Calculated properties

crystal  symmetry  method  density [g/cc]  average nearest-neighbour interatomic distance [Å]  lattice parameter a [Å]  c-axis lattice parameter [Å]  mean Al-site bond distance (CN = 6) [Å]
ordered Al<sub>0.125</sub>Sc<sub>0.875</sub>N  R-3m, rhombohedral  DFT-r2SCAN  4.256  2.222  3.154  61.67  2.138